DFT results

Compound & System & Method & Remark & ΔE$_{rxn}$ (species adsorbed separately) [eV] \\
\hline
the reaction Ru(chd)(CO)3* → Ru(cyclo[CH2CHCHCHCHCH])(CO)3* + H* on Ru(0001) & chd: 1,3-cyclohexadiene & rev-vdW-DF2 & this method puts whole depositions too far uphill & -0.33 \\